First-principles data

HSE06 gives a Si vacancy with N in place of C beside it near the interface of nitrided SiO2 on the polar faces of 4H-SiC (3.2 Å into the 4H-SiC from interface 1, the Si face, (0001), of 4H-SiC against nitrided SiO2) (remark: one site in one model) a total spin moment in charge state -2 of 1 μB and a largest local magnetic moment by Hirshfeld analysis, on C, charge state -2 of 0.53 μB.